## amorphous In-Ga-Zn oxide (In:Ga:Zn = 5:1:6), O atom (bonded to 1 In, 1 Ga and 2 Zn at 1.90 to 2.12 Å), defect-free, quenched sample 2
DFT-r2SCAN results
remark: such values missed their lab check; a learned potential made the glass
C_Q(¹⁷O): -1.25 MHz
quadrupolar asymmetry parameter η_Q: 0.49

## amorphous mixed oxide of indium, gallium and zinc in the atomic proportions 1:3:6, O atom (bonded to 1 Ga and 2 Zn at 1.83 to 1.94 Å), defect-free, quenched sample 3
HSE06 on r2SCAN geometries results
remark: such values missed their lab check; a learned potential made the glass
C_Q(¹⁷O): 5.48 MHz

## amorphous form of In2O3, O atom (bonded to 4 In; 3.25 Å from the defect) at an O vacancy holding two H (charge +2; as one H on metal and a hydroxyl; the missing O was bonded to 4 In; nearest metals In at 2.0 Å, In at 2.1 Å, In at 2.7 Å, In at 2.8 Å and In at 3.8 Å)
HSE06 on r2SCAN geometries results
remark: such values missed their lab check; a learned potential made the glass
C_Q(¹⁷O): 2.43 MHz

## amorphous mixed oxide of indium, gallium and zinc in the atomic proportions 1:2:1, O atom (bonded to 1 In, 1 Ga and 1 Zn; 3.23 Å from the defect) at interstitial H (charge -1; as a hydroxyl; nearest metals Ga at 2.5 Å, Ga at 2.6 Å, Ga at 2.9 Å, Ga at 3.0 Å and Zn at 3.2 Å)
LAK on r2SCAN geometries results
remark: such values missed their lab check; a learned potential made the glass; metals trap two of the electrons, and in HSE06 such forms are almost never as stable as charge +1
C_Q(¹⁷O): 4.28 MHz

## amorphous form of InGaZnO4, O atom (bonded to 3 In and 1 Zn at 2.03 to 2.24 Å), defect-free, quenched sample 5
DFT-r2SCAN results
remark: such values missed their lab check; a learned potential made the glass
C_Q(¹⁷O): 2.76 MHz
quadrupolar asymmetry parameter η_Q: 0.70

## amorphous GaZnO_x (Ga/Zn = 1/2), O atom (bonded to 1 Ga and 3 Zn at 1.92 to 2.08 Å), defect-free, quenched sample 1
DFT-r2SCAN results
remark: such values missed their lab check; a learned potential made the glass
C_Q(¹⁷O): -2.12 MHz
quadrupolar asymmetry parameter η_Q: 0.59

## amorphous In-Ga oxide (In:Ga = 1:1), O atom (bonded to 2 In and 2 Ga; to 1 In and 2 Ga without the defect; 3.11 Å from the defect) at an O vacancy (charge +2; the missing O was bonded to 1 In and 3 Ga; nearest metals In at 2.0 Å, Ga at 2.3 Å, Ga at 2.5 Å, Ga at 2.6 Å and Ga at 2.9 Å)
HSE06 on r2SCAN geometries results
remark: such values missed their lab check; a learned potential made the glass
C_Q(¹⁷O): -1.33 MHz

## amorphous InZnO_x (In/Zn = 2/1), O atom (bonded to 3 In and 1 Zn at 2.01 to 2.23 Å), defect-free, quenched sample 2
DFT-r2SCAN results
remark: such values missed their lab check; a learned potential made the glass
C_Q(¹⁷O): -2.09 MHz
quadrupolar asymmetry parameter η_Q: 0.31

## amorphous GaZnO_x (Ga/Zn = 5/1), O atom (bonded to 3 Ga; 3.43 Å from the defect) at interstitial H (charge -1; as a hydroxyl; nearest metals Ga at 2.3 Å, Zn at 2.8 Å, Ga at 3.0 Å, Ga at 3.1 Å and Ga at 3.1 Å)
HSE06 on r2SCAN geometries results
remark: such values missed their lab check; a learned potential made the glass; metals trap two of the electrons, and in HSE06 such forms are almost never as stable as charge +1; the sign means little, as η is near 1
C_Q(¹⁷O): 4.34 MHz

## amorphous mixed oxide of indium, gallium and zinc in the atomic proportions 2:1:1, O atom (bonded to 2 In and 1 Ga; 3.56 Å from the defect) at interstitial H (charge +1; as a hydroxyl; nearest metals In at 2.6 Å, In at 2.8 Å, In at 2.8 Å, In at 3.0 Å and Ga at 3.1 Å)
LAK on r2SCAN geometries results
remark: such values missed their lab check; a learned potential made the glass
C_Q(¹⁷O): -4.22 MHz

## amorphous InGaO_x (In/Ga = 1/2), O atom (bonded to 3 Ga; 2.12 Å from the defect) at an O vacancy (charge +2; the missing O was bonded to 1 In and 2 Ga; nearest metals In at 1.9 Å, Ga at 2.0 Å, Ga at 2.1 Å, In at 3.3 Å and In at 3.4 Å)
HSE06 on r2SCAN geometries results
remark: such values missed their lab check; a learned potential made the glass; includes a lasting rearrangement of the glass; the sign means little, as η is near 1
C_Q(¹⁷O): 4.29 MHz

## amorphous InZnO_x (In/Zn = 5/1), O atom (bonded to 4 In; 3.67 Å from the defect) at interstitial H (charge -1; as a hydroxyl; nearest metals In at 2.5 Å, In at 2.6 Å, In at 2.6 Å, In at 2.7 Å and In at 3.0 Å)
DFT-r2SCAN results
remark: such values missed their lab check; a learned potential made the glass; it may ionize in a larger cell; metals trap two of the electrons, and in HSE06 such forms are almost never as stable as charge +1; includes a lasting rearrangement of the glass
C_Q(¹⁷O): -2.12 MHz
quadrupolar asymmetry parameter η_Q: 0.48

## amorphous mixed oxide of indium, gallium and zinc in the atomic proportions 3:1:1, O atom (bonded to 3 In and 1 Ga; to 2 In and 1 Ga without the defect; 2.35 Å from the defect) at interstitial H (charge -1; as H on metal; nearest metals Ga at 1.6 Å, Ga at 2.1 Å, Ga at 3.1 Å, In at 3.2 Å and In at 3.2 Å)
DFT-r2SCAN results
remark: such values missed their lab check; a learned potential made the glass; usually not the lowest form at this charge
C_Q(¹⁷O): -3.33 MHz
quadrupolar asymmetry parameter η_Q: 0.69

## amorphous InGaO_x (In/Ga = 3/1), O atom (bonded to 3 In; 3.21 Å from the defect) at interstitial H (charge -1; as a hydroxyl; nearest metals In at 2.6 Å, In at 2.7 Å, In at 2.8 Å, In at 2.9 Å and In at 3.1 Å)
LAK on r2SCAN geometries results
remark: such values missed their lab check; a learned potential made the glass; it may ionize in a larger cell; metals trap two of the electrons, and in HSE06 such forms are almost never as stable as charge +1
C_Q(¹⁷O): 4.90 MHz

## amorphous mixed oxide of indium, gallium and zinc in the atomic proportions 5:1:3, O atom (bonded to 2 In and 1 Ga at 1.83 to 2.21 Å), defect-free, quenched sample 3
r2SCAN with semicore states results
remark: such values missed their lab check; a learned potential made the glass
C_Q(¹⁷O): 2.56 MHz

## amorphous InGaO_x (In/Ga = 1/5), O atom (bonded to 1 In and 2 Ga; 3.10 Å from the defect) at an O vacancy holding one H (charge +1; as H on metal; the missing O was bonded to 3 Ga; nearest metals Ga at 1.8 Å, Ga at 2.2 Å, Ga at 2.3 Å, Ga at 2.8 Å and Ga at 3.4 Å)
LAK on r2SCAN geometries results
remark: such values missed their lab check; a learned potential made the glass
C_Q(¹⁷O): 4.86 MHz

## amorphous In-Ga-Zn oxide (In:Ga:Zn = 4:2:3), O atom (bonded to 1 In, 1 Ga and 1 Zn at 1.81 to 2.23 Å), defect-free, quenched sample 4
HSE06 on r2SCAN geometries results
remark: such values missed their lab check; a learned potential made the glass
C_Q(¹⁷O): 4.75 MHz

## amorphous InZnO_x (In/Zn = 1/3), O atom (bonded to 2 In and 2 Zn; 3.35 Å from the defect) (the higher in coupling of 2 such) at interstitial H (charge -1; as a hydroxyl; nearest metals Zn at 2.3 Å, Zn at 2.4 Å, In at 2.7 Å, Zn at 2.7 Å and Zn at 2.8 Å)
HSE06 on r2SCAN geometries results
remark: such values missed their lab check; a learned potential made the glass; it may ionize in a larger cell; metals trap two of the electrons, and in HSE06 such forms are almost never as stable as charge +1
C_Q(¹⁷O): 2.25 MHz

## amorphous mixed oxide of indium, gallium and zinc in the atomic proportions 2:2:1, O atom (bonded to 1 In, 1 Ga and 1 Zn; 2.01 Å from the defect) at interstitial H (charge -1; as a hydroxyl; nearest metals Ga at 2.3 Å, Ga at 2.8 Å, In at 2.9 Å, Zn at 2.9 Å and In at 3.3 Å)
DFT-r2SCAN results
remark: such values missed their lab check; a learned potential made the glass; metals trap two of the electrons, and in HSE06 such forms are almost never as stable as charge +1; includes a lasting rearrangement of the glass; the sign means little, as η is near 1
C_Q(¹⁷O): 4.07 MHz
quadrupolar asymmetry parameter η_Q: 0.92

## amorphous mixed oxide of indium, gallium and zinc in the atomic proportions 4:1:1, O atom (bonded to 3 In at 2.05 to 2.15 Å), defect-free, quenched sample 4
r2SCAN with semicore states results
remark: such values missed their lab check; a learned potential made the glass; the sign means little, as η is near 1
C_Q(¹⁷O): 5.44 MHz

## amorphous mixed oxide of indium, gallium and zinc in the atomic proportions 2:1:2, O atom (neighbours Ga at 1.91 Å (which has 5 O), In at 2.04 Å (5 O), In at 2.19 Å (6 O); 3.23 Å from the defect) at an O vacancy holding one H (charge -1; as H on metal; the missing O was bonded to 3 In; nearest metals In at 2.1 Å, In at 2.1 Å, In at 2.2 Å, Ga at 3.3 Å and In at 3.3 Å)
LAK on r2SCAN geometries results
remark: such values missed their lab check; a learned potential made the glass; metals trap two of the electrons, and in HSE06 such forms are almost never as stable as charge +1
C_Q(¹⁷O): 4.46 MHz
quadrupolar asymmetry parameter η_Q: 0.84

## amorphous form of Ga2O3, O atom (bonded to 3 Ga at 1.85 to 1.96 Å), defect-free, quenched sample 4
DFT-r2SCAN results
remark: such values missed their lab check; a learned potential made the glass
C_Q(¹⁷O): 5.89 MHz
quadrupolar asymmetry parameter η_Q: 0.17

## amorphous InZnO_x (In/Zn = 1/2), O atom (bonded to 2 In and 2 Zn; 2.70 Å from the defect) at an O vacancy holding one H (charge +1; as H on metal; the missing O was bonded to 4 In; nearest metals In at 1.9 Å, In at 2.2 Å, In at 2.5 Å, Zn at 2.9 Å and In at 2.9 Å)
DFT-r2SCAN results
remark: such values missed their lab check; a learned potential made the glass
C_Q(¹⁷O): -1.04 MHz
quadrupolar asymmetry parameter η_Q: 0.78

## amorphous GaZnO_x (Ga/Zn = 1/5), O atom (bonded to 4 Zn; 3.17 Å from the defect) at an O vacancy (charge 0; the missing O was bonded to 1 Ga and 2 Zn; nearest metals Ga at 1.6 Å, Zn at 1.7 Å, Zn at 2.4 Å, Zn at 2.8 Å and Zn at 2.8 Å)
LAK on r2SCAN geometries results
remark: such values missed their lab check; a learned potential made the glass
C_Q(¹⁷O): -2.46 MHz

## amorphous mixed oxide of indium, gallium and zinc in the atomic proportions 10:1:1, O atom (bonded to 2 In and 1 Zn; 3.65 Å from the defect) at interstitial H (charge +1; as a hydroxyl; nearest metals In at 2.7 Å, In at 2.7 Å, In at 2.8 Å, In at 2.8 Å and In at 2.9 Å)
DFT-r2SCAN results
remark: such values missed their lab check; a learned potential made the glass
C_Q(¹⁷O): 3.98 MHz
quadrupolar asymmetry parameter η_Q: 0.45

## amorphous In-Ga-Zn oxide (In:Ga:Zn = 2:3:1), O atom (bonded to 2 In and 2 Ga; 3.76 Å from the defect) at an O vacancy holding one H (charge -1; as H on metal; the missing O was bonded to 1 In and 2 Ga; nearest metals Ga at 1.6 Å, Ga at 2.2 Å, In at 2.5 Å, Ga at 2.7 Å and Ga at 3.5 Å)
DFT-r2SCAN results
remark: such values missed their lab check; a learned potential made the glass; it may ionize in a larger cell; metals trap two of the electrons, and in HSE06 such forms are almost never as stable as charge +1
C_Q(¹⁷O): 2.77 MHz
quadrupolar asymmetry parameter η_Q: 0.81

## amorphous GaZnO_x (Ga/Zn = 2/1), O atom (bonded to 2 Ga and 1 Zn; 3.03 Å from the defect) at interstitial H (charge -1; as H on metal; nearest metals Zn at 1.7 Å, Zn at 1.8 Å, Zn at 1.9 Å, Ga at 3.1 Å and Ga at 3.5 Å)
DFT-r2SCAN results
remark: such values missed their lab check; a learned potential made the glass; usually not the lowest form at this charge; includes a lasting rearrangement of the glass
C_Q(¹⁷O): 6.12 MHz
quadrupolar asymmetry parameter η_Q: 0.41